Simulation summary

Compound & Symmetry & Case & Functional & Remark & Result \\
\hline
cesium thallium trichloride & Fm-3m, cubic & +1% [110] uniaxial strain & PBEsol & - & E_strain 0.063 meV atom⁻¹; uniaxial normal stress (compression negative) 0.083 GPa \\
TiSnSe4 & - & sheet, +4.8% biaxial strain in its plane & PET-OMat-S (machine-learned potential) & - & E_strain 34.80 meV atom⁻¹; mean in-plane stress (σxx + σyy)/2 (negative in compression) 2.555 N/m \\
AgCuIn4 & I422, tetragonal & (110)-plane biaxial strain: -2% & PBEsol & doubtful & E_strain 4.456 meV atom⁻¹ \\
Ga2AlP2N & P3m1, trigonal & (11-20)-plane biaxial strain: -1.5% & PBE+D3(BJ) & - & E_strain 5.053 meV atom⁻¹; ⟨σ∥⟩ (tension positive) -3.146 GPa \\
TaNbAsP & Imm2, orthorhombic & +1% [100] uniaxial strain & PET-OMat-S (machine-learned potential) & - & E_strain 0.997 meV atom⁻¹; uniaxial normal stress (compression negative) 1.980 GPa \\
In2PAs & P-4m2, tetragonal & under +2.4% shear between [110] and [001] & GFN1-xTB (tight binding) & - & E_strain 1.129 meV atom⁻¹; σ_shear 0.567 GPa \\
Co3Ni5Si8 & Pm & +1% uniaxial strain along [001] & GFN1-xTB (tight binding) & - & E_strain 0.433 meV atom⁻¹; uniaxial normal stress (compression negative) 1.078 GPa \\
TiGeO4 & Cmmm, orthorhombic & (010) biaxial strain, ε∥ = +1%, ε⊥ = 0 & PBE & - & E_strain 3.675 meV atom⁻¹; ⟨σ∥⟩ (tension positive) 5.594 GPa \\
NbCoSi & P-62m, hexagonal & under +3.38% shear between [0001] and [1-100] & PET-OMat-S (machine-learned potential) & - & E_strain 6.393 meV atom⁻¹; σ_shear 4.484 GPa \\
Sn3SiGe4 & P3m1 & -3.6% biaxial strain in the (11-20) plane & PET-OMAD-S+D3(BJ) (machine-learned potential) & - & E_strain 21.18 meV atom⁻¹; ⟨σ∥⟩ (tension positive) -3.484 GPa \\
WMoO6 & P4cc, tetragonal & (001)-plane biaxial strain: -0.75% & PET-OMat-S (machine-learned potential) & - & E_strain 0.716 meV atom⁻¹; ⟨σ∥⟩ (tension positive) -1.111 GPa \\
Ba2LaIrO6 & R-3 & +2.4% biaxial strain in the (0001) plane & PET-OMat-S (machine-learned potential) & - & E_strain 9.919 meV atom⁻¹; ⟨σ∥⟩ (tension positive) 4.063 GPa \\